Li$_{2}$Cu$_{2}$TeO$_{6}$ (space group C2/m), sodium-on-lithium substitution (Na$_{\mathrm{Li}}$), 1/8 substitution by BEEF-vdW -> total magnetic moment per cell 0.000 μB, largest local magnetic moment (spin contribution) 0.554 μB
Cs$_{2}$TcBr$_{4}$I$_{2}$ (space group I4/mmm), (100) surface, 11.7 Å thin film by HSE -> mean density of states in a window of roughly ±0.2 eV centred on E$_{F}$ 0.516 states/eV per atom